Computed values

Q: What does HSEsol give for Zn₄AgPd₅ (P4/mmm, tetragonal)?
A: The theoretical bandgap is 0.0 eV.

Task: estimate the HSE06 result for GaRhSr₂ (R3m, rhombohedral).
Answer: theoretical bandgap 0.0 eV

Task: estimate the HSE06 result for the (10-10) surface plane of Cu₄Pd₇Ti (P-3m1, trigonal) (7.4-Å-thick slab).
Answer: theoretical bandgap 0.0 eV

Task: estimate the PBEsol result for Al₅InPAs₅ (Cm, monoclinic).
Answer: theoretical bandgap 1.3 eV